[r²SCAN] GaSnAgF6 in #143, +3% biaxial strain in the (0001) plane: lowest zone-center optical phonon frequency (negative if imaginary) = 67.64 cm^-1, mean electronic dielectric constant ε_∞ = 2.933, orientationally averaged refractive index in the long-wavelength limit = 1.713, optical birefringence (extraordinary minus ordinary) = -0.091
[vdW-DF3-opt1] ordered Ba0.5Sr0.5As in #187: lowest zone-center optical phonon frequency (negative if imaginary) = 95.20 cm^-1